Simulation summary

At the RPBE ΔSCF on r2SCAN+rVV10 geometries level, a C atom (in a molecule with no bond to the surface; bonded to 3 H and C; one of 3 alike) of intact adsorbed GaEt3 on pristine rhodium (111) substrate (coverage 1.01 per nm²) (remark: not checked against measurements; at best metastable, as a reacted form is lower; a charge-transfer final state, so the main line may lie higher) shows a C 1s CLS (reference: C bonded to 3 H and C in gas-phase Et3Ga, work function φ of the adsorbate-free surface added) of -0.89 eV.
According to r²SCAN, an In atom (bonded to 5 O; 2.85 Å from the defect) at interstitial H (charge -1; as a hydroxyl; nearest metals In at 2.5 Å, Ga at 2.7 Å, In at 2.8 Å, In at 2.8 Å and In at 3.1 Å) in amorphous indium-gallium oxide (3:1 In:Ga) (remark: such values missed their lab check, which had only other elements; a learned potential made the glass; metals trap two of the electrons, and in HSE06 such forms are almost never as stable as charge +1) has a ¹¹⁵In nuclear quadrupole coupling constant (C_Q) of -256 MHz and an electric-field-gradient (EFG) asymmetry η of 0.88.
At the RPBE level, Ti diffusion along the symmetric tilt grain boundary of hcp Ru with boundary plane (11-23) and tilt axis [1-100] (remark: the same calculation in r2SCAN missed its lab check) shows a segregation energy, E_seg, with respect to the most stable bulk site in Ru (negative for attraction) of -0.78 eV.
According to ωB97M-V/SMD//B3LYP-D4, the second intermediate in the aqueous cleavage of the Si-O bond of Si(OH)F2-OH by two HF (3 further explicit waters, etchant at 1 mol/L, its parts already together, associative path; at this point: adduct) has a Wiberg bond index (WBI) for the Si-O bond to the departing group of 0.44, a q_IAO(central Si) of 2.04 e and a partial charge on the leaving oxygen from intrinsic atomic orbital analysis of -0.72 e.
At the HSE06 ΔSCF on r2SCAN+rVV10 geometries level, an Al atom (bonded to 3 Cl, and to O of the surface) of intact adsorbed AlCl3 on Si0.5Ge0.5(100) with OH and H coadsorbed at the Si and Ge sites, respectively, of every dimer, on alternate sides of the row (coverage 0.82 per nm²) (remark: its lab check passed, but had no case like this; one random arrangement of the alloy; its calibration, in a metal, may not carry over) shows an Al 2p3/2 core-level binding energy (CLBE, from the surface's pre-adsorption vacuum level, aligned to one measured peak) of 79.90 eV.
At the r2SCAN ΔSCF level, a Ba–F defect pair (BaHf–FO) in baddeleyite-type HfO2 (charge -3, on the O site with 3 Hf at 2.04 to 2.14 Å, atom: Ba with 8 O at 2.37 to 3.33 Å and 1 F at 2.51 Å, part of the defect) (remark: such values missed their lab check, which had only other elements) shows a Ba 3d core-level shift with respect to Ba_Hf in the -2 charge state of 0.10 eV, an initial-state term of ΔEB(Ba 3d) (reference: Ba on the Hf site, defect charge -2) of 0.44 eV and a final-state contribution to the Ba 3d core-level shift relative to Ba on the Hf site in charge state -2 of -0.34 eV.
According to RPBE//r2SCAN+rVV10, the etch step Cl2(g) → 2 Cl (each on 1 Ir) (Cl2 breaking its Cl-Cl bond) on IrO2(110) at zero adsorbate coverage (1.20 nm² cell) (remark: not checked against measurements; a structure isn't fully relaxed) has a ΔE of the same dissociation (separated reactants → most stable product found, not necessarily bonded as written) of -3.11 eV.
At the PBEsol ΔSCF on r2SCAN+rVV10 geometries level, a C atom (in a molecule with no bond to the surface; bonded to 3 H and C; one of 2 alike) of intact adsorbed Hf(MeCp)2Me(OMe) on hydroxylated α-Al2O3(0001) termination with 15.3 μ-OH/nm² (coverage 0.73 per nm²) (remark: not checked against measurements) shows a core-level C 1s binding-energy shift (relative to C bonded to 3 H and C in gaseous Hf(MeCp)2Me(OMe)) of -1.04 eV.
At the r2SCAN with half a core hole level, an O atom (of a hydroxyl; neighbours Ga at 1.83 Å (which has 4 O), In at 2.18 Å (5 O); H at 0.986 Å; 0.99 Å from the defect) at interstitial H (charge +1; as a hydroxyl; nearest metals Ga at 2.3 Å, Ga at 2.5 Å, Zn at 2.6 Å, In at 2.7 Å and Zn at 3.2 Å) in amorphous In-Ga-Zn-O (In:Ga:Zn = 2:2:1) (1 eV broadening, energy scale calibrated to ZnO's measured peak) (remark: such values missed their lab check; a learned potential made the glass) shows a leading-edge position of the O K-edge XAS at σ_abs = 0.25 Mb of 533.76 eV, an O K-edge absorption centroid position in the 528–548 eV window of 540.39 eV, a location of the 1st of 2 maxima in the O K-edge absorption cross-section of 534.8 eV and an O K-edge XAS peak position (peak 2 of 2) of 540.1 eV.
According to r2SCAN+rVV10, the etch step *GaF2 + HF(g) → *GaF2-F + H (on 1 As), where F is shared with Ga (HF splitting its H-F bond; once the site has reacted with 2 HF) on bare GaAs(110) (1.35 nm² cell) has a bond length d_Ga–F in the product for the bond formed in the reaction of 1.94 Å.
At the r2SCAN with semicore states level, an In atom (bonded to 6 O at 2.06 to 2.37 Å) (the lower in coupling of 2 such) in amorphous indium-gallium oxide (2:1 In:Ga) (defect-free, quenched sample 4) (remark: such values missed their lab check, which had only other elements; a learned potential made the glass) shows a ¹¹⁵In nuclear quadrupole coupling constant (C_Q) of -181 MHz.
According to RPBE//rev-vdW-DF2, the elementary step Ni(cyclo[CCHCHCHCH])(NO)* → Ni(NO)* + cyclo[CCHCHCHCH]* over Ni2Al3(10-11) with Al termination (remark: this method puts whole depositions too far uphill; a ligand is bound by another atom than usual) has a ΔE_rxn (species adsorbed separately) of -0.46 eV.
According to r²SCAN, an O atom (bonded to 1 In, 1 Ga and 1 Zn; 3.61 Å from the defect) at an O vacancy (charge 0; the missing O was bonded to 3 In; nearest metals In at 1.9 Å, In at 1.9 Å, In at 2.3 Å, Zn at 3.5 Å and Zn at 3.5 Å) in amorphous In-Ga-Zn-O (In:Ga:Zn = 3:1:2) (remark: not checked against measurements; a learned potential made the glass; with the core hole its sign may differ) has a ΔEB(O 1s, initial state) with respect to the pristine-film O average of -0.38 eV and an initial-state chemical shift of the O 1s XPS binding energy from the same atom's defect-free value of -0.09 eV.
At the r2SCAN+rVV10 level, layered hexagonal (held flat) AlN with Y on 8.33% of the cation sites (clamped to the wurtzite phase's (0001) plane at +1% biaxial strain, one quasi-random Al44Y4N48 cell) shows a volume per cation site of 19.75 Å³, a c-to-a ratio of 1.395 and an average in-plane stress (positive = tensile, negative = compressive) of -23.6 GPa.
At the r²SCAN level, an O atom (bonded to 2 Ga and 2 Zn; to 3 Ga and 1 Zn without the defect; 2.79 Å from the defect) at interstitial H (charge -1; as a hydroxyl; nearest metals Zn at 2.4 Å, Ga at 2.5 Å, In at 2.6 Å, Zn at 2.7 Å and Zn at 2.7 Å) in amorphous In-Ga-Zn-O (In:Ga:Zn = 1:4:1) (remark: such values missed their lab check; a learned potential made the glass; it may ionize in a larger cell; metals trap two of the electrons, and in HSE06 such forms are almost never as stable as charge +1) shows a nuclear quadrupole coupling constant C_Q of ¹⁷O of -4.34 MHz and an electric-field-gradient (EFG) asymmetry η of 0.86.
At the r2SCAN+rVV10 level, a freestanding Hf0.5Zr0.5O2 membrane with (010) faces and 2 cation layers, derived from the polar oIII polymorph (Pca2_1) (polar axis c, Hf and Zr in alternate planes, bare) (remark: not checked against measurements; it may have no barrier to the lower form; only metastable) shows a polar displacement ratio u_mid/u_bulk (mid-film component along u_bulk) of 99 %, a magnitude of the in-plane cation–anion polar displacement at the film center of 0.285 Å and a magnitude of the cation off-centring relative to the anions, perpendicular to the surface, at the centre of the film of 0.000 Å.
According to r2SCAN with half a core hole, an O atom (neighbours Zn at 1.95 Å (which has 4 O), In at 2.12 Å (6 O), In at 2.14 Å (5 O), In at 2.29 Å (6 O)) in amorphous In-Ga-Zn-O (In:Ga:Zn = 1:1:2) (defect-free, quenched sample 7, 1 eV broadening, energy scale calibrated to ZnO's measured peak) (remark: such values missed their lab check; a learned potential made the glass) has a leading-edge position of the O K-edge XAS at σ_abs = 0.25 Mb of 531.29 eV, an O K-edge absorption centroid position in the 528–548 eV window of 538.72 eV, a location of the 1st of 4 maxima in the O K-edge absorption cross-section of 533.0 eV, an O K-edge XAS peak position (peak 2 of 4) of 537.2 eV, an O K-edge XAS peak energy E_peak (3rd of 4) of 538.9 eV and a photon energy of the 4th of 4 absorption maxima at the oxygen K edge of 540.4 eV.
At the DD-RSH-CAM level, an Al interstitial (Al_i) in ordered Mg0.5Zn0.5Se (space group P-4m2) (an ordered alloy) (remark: a lower state may be missing; this method missed its lab check) shows a highest stable defect charge state of 3 e and a lowest thermodynamically stable charge state of -1 e.
According to r2SCAN-D4//ωB97X-D3(BJ), the gas-phase abstraction reaction of Cl atoms with Ta(CH3O)5 to give Ta(CH3O)4(HCHO) and HCl (remark: the same calculation in ωB97M-V missed its lab check on transition metals' reaction enthalpies) has an enthalpy of reaction at 298 K of -58.3 kJ mol⁻¹.
At the r²SCAN level, an O atom (bonded to 2 In and 1 Ga; 3.44 Å from the defect) at an O vacancy holding two H (charge +2; as one H on metal and a hydroxyl; the missing O was bonded to 3 Ga; nearest metals Ga at 1.8 Å, Ga at 2.1 Å, Ga at 2.1 Å, Ga at 3.1 Å and Ga at 3.6 Å) in amorphous indium-gallium oxide (1:5 In:Ga) (remark: not checked against measurements; a learned potential made the glass; without the cell's charged background, about 0.2 eV higher per unit of positive charge; with the core hole its sign may differ) shows a ΔEB(O 1s, initial state) with respect to the pristine-film O average of 0.12 eV and an initial-state chemical shift of the O 1s XPS binding energy from the same atom's defect-free value of 0.39 eV.
At the r2SCAN+rVV10 level, the band of the antisymmetric Si-Cl stretch of Cl bonded to Si (2 modes per cell) at the reacting site after the step SiCl4(g) → SiCl3* + Cl* (at two bonded surface atoms (bare Si and bare Si)) on H-terminated Si(110) (apart from the reaction site) (1.3 nm² cell) (remark: the product may have lower forms) shows an average length of the bonds undergoing the stretching vibration of 2.047 Å and a Cartesian force constant of the bonded pair projected onto the bond axis of 14.5 eV/Å².
At the LC-ωPBE level, a T4-type C adatom (directly above a second-layer C) with a dangling bond backed by three Si, near SiO2 on the polar faces of 4H-SiC (0.5 Å into the amorphous SiO2 from interface 1, the Si face, (0001), of 4H-SiC against SiO2, total charge 0, reaction: among the atoms of C• + H2O, a step that breaks Si-C and O-H and forms C-H) (remark: one path at one site in one model; the start is hardly a minimum; not checked against measurements) shows a ΔE_rxn of -3.47 eV.
At the r2SCAN+rVV10 level, the reaction Ti(NMe2)4 → Ti(NMe2)3* + NMe2* (dissociative adsorption) on uncovered Ti(0001) surface (1.19 nm² cell) (remark: r2SCAN+rVV10's magnetism here may be an artefact; the saddle covers only a later part of the step) shows a d(Ti–N) at the TS (bond cleaved) of 2.94 Å and a lower bound on ν‡ (imaginary mode, absolute value) of 53 cm-1.
At the RPBE level, C grain boundary diffusion along the Σ9 (221)[1-10] symmetric tilt boundary in fcc Au (remark: the same calculation in r2SCAN missed its lab check) shows a segregation energy, E_seg, with respect to the most stable bulk site in Au (negative for attraction) of -0.50 eV.
At the LAK ΔSCF on r2SCAN geometries level, a Hf atom (bonded to 6 O at 2.05 to 2.42 Å and 1 N at 2.10 Å; bonded to the added N; 3.0 Å into the amorphous HfO2 from the electrode's outer plane) at N on O's site (1.3 Å outside the electrode's outer plane) in a stack of amorphous HfO2 sandwiched between W(110) electrodes with 6.2 additional O atoms/nm² (remark: atoms' shifts narrowly missed their lab check; one small model of the interface; the stack has a lower, rebuilt form; a final state screened by an electron from the metal, up to 1 eV under the poorly screened one; the oxide's binding energies are probably too high) shows a Hf 4f binding-energy shift from gaseous HfF4 (Fermi-level reference for the solid, vacuum-level reference for the gas) of -8.94 eV.
At the HSE06-D3(BJ)//r2SCAN+rVV10 level, the reaction Zr(OCH3)4* → Zr(OCH3)4(g) at the added Zr atom (originally bonded to 6 F) on β-ZrF4(100) bearing one additional ZrF4 unit (1.54 nm² cell) (remark: not checked against measurements) shows an E_des of the etch product of 3.03 eV.
At the ωB97X-D3(BJ) level, the gas-phase reaction between HfCl4 and SiHCl yielding the insertion product Hf(SiHCl2)Cl3 shows a reacting Hf-Cl bond length in reactant 1 of 2.31 Å, a Mayer bond order in reactant 1 of the Hf–Cl bond involved in the reaction of 1.17 and a Hirshfeld charge of Hf in the first reactant of 0.66 e.
At the LAK on r2SCAN geometries level, an O atom (bonded to 1 In and 3 Zn; 3.13 Å from the defect) at an O vacancy holding one H (charge +1; as H on metal; the missing O was bonded to 2 In and 2 Zn; nearest metals Zn at 1.9 Å, In at 2.3 Å, Zn at 2.6 Å, In at 2.7 Å and Zn at 3.1 Å) in amorphous In-Zn oxide (In:Zn = 1:2) (remark: such values missed their lab check; a learned potential made the glass) shows a nuclear quadrupole coupling constant C_Q of ¹⁷O of -3.04 MHz.
According to r2SCAN+rVV10 on rescaled r2SCAN geometries, a Cl interstitial (Cl_i) in iridium silicide IrSi (space group Pnma) (under 1 bar each of HCl and H2, if no compound forms) (remark: not checked against measurements; the small cell strains the interstitial, raising its energy) has a log₁₀ ceq (dissolved Cl atoms per host atom, T = 100 °C) of -82.4, a log₁₀ ceq (dissolved Cl atoms per host atom, T = 400 °C) of -48.0 and a log₁₀ ceq (dissolved Cl atoms per host atom, T = 800 °C) of -31.9.
According to rev-vdW-DF2, the band of the torsion of OH bonded to Si (mixed with the torsion of OH bonded to Ge; one mode per cell) at the reacting site before the step Ge-O-H* + Hf(NMe2)4 → Ge-O-Hf(NMe2)3* + HNMe2 (earlier: GeCl4 binds at O-H and loses Cl as HCl, then H2O replaces the grafted group's Cl with OH, releasing HCl (three times)) on α-cristobalite SiO2(101) with a single-silanol density of 4.9 nm⁻² (1.6 nm² cell) (remark: such values missed their lab check in r2SCAN+rVV10; less sure, as it couples to atoms that were held) has a harmonic vibrational wavenumber ν̃ of 512 cm-1.
At the HSE06 ΔSCF on r2SCAN geometries level, a La–vacancy defect pair (LaZr–VO) in ZrSiO4 (space group I4_1/amd) (charge -1, atom: O with 1 Si at 1.61 Å, 1 Zr at 2.17 Å and 1 La at 2.36 Å, 2.4 Å from the defect) (remark: such values missed their lab check) shows an O 1s core-level shift relative to the perfect crystal of -0.67 eV.
At the r²SCAN level, W substituting for Cu at the coincidence interface of Al-terminated θ-CuAl2(001) with O-terminated α-quartz SiO2(0001) (one solute atom per 1.08 nm², matched at 3:5 surface cells, rotated by 15°, SiO2 strained by 3.5% and -0.4%) (remark: not checked against measurements; an idealized interface, with no sites tried inside the SiO2; the partner has distorted) shows a ΔE_seg for the lowest-energy segregation site, bulk CuAl2 substitutional reference (negative = attractive) of -1.20 eV.